First-principles data

At the PBEsol ΔSCF on r²SCAN+rVV10 geometries level, a C atom (in C2H6Si; bonded to 3 H and Si; one of 2 alike) of the adsorbed product of the step O-SiMe2(NMe2)* + H → O-SiMe2* + HNMe2 (earlier: SiMe2(NMe2)2 binds at O-H and loses NMe2 as HNMe2) on α-cristobalite SiO$_2$(101) with 4.9 Q³ silanols/nm² (at a coverage of 0.61/nm²) (remark: its lab check passed, but had no case like this; the product may have lower forms) shows a binding energy E$_b$ of the carbon 1s level with respect to the vacuum level of the surface without adsorbates (calibrated to one measured line) of 290.06 eV.